Calculated properties

CsRbNbVN4 [No. 216] | HSEsol | mean electron mass 0.33 electron masses
CuAgTlAlS4 [No. 82] | HSE06 | mean electron mass 0.19 electron masses